rev-vdW-DF2 predicts that Ga3BP3Bi (Amm2) (remark: doubtful) has a conduction-band effective mass of 0.19 mₑ.

PBEsol+D3 gives wurtzite AlSb (No. 186) (+1.5% equibiaxial strain in (0001)) a computed energy gap of 0.80 eV. In experiments on unstrained AlSb (sphalerite, F-43m), the band gap is 1.6 eV (298 K).